{"compound": "cadmium telluride", "system": "point defect P_Te, -1 charge state, T_d symmetry", "method": "DFT-r2SCAN", "average P–Cd bond length (4 bonds of the defect P, 64-site supercell, single k-point) [Å]": 2.512, "net spin magnetic moment [Bohr magnetons]": 0}